Calculated properties

compound & space group & system & method & remark & result \\
\hline
SnCu$_{2}$Cl$_{6}$ & #146 & I$_\text{Cl}$ (site 2 of 2), 1 in every 24 substituted & SevenNet-l3i5+D3(BJ) (machine-learned potential) & - & substitution energy 0.5 eV \\
triiron aluminide (Fe$_{3}$Al) & #225 & Ga$_\text{Fe}$ (next to 8 Fe), doped with 16.7% gallium & LAK & doubtful: the cells may differ in a second way, such as a distortion that only some of them made, so their differences needn't come from the stated change & density of states within about 0.4 eV of the Fermi energy 0.497 states/eV per atom; spin polarisation in the vicinity of the Fermi level -46.00 %; net spin magnetic moment per cell 12.99 Bohr magnetons; largest atomic spin magnetic moment 2.874 Bohr magnetons \\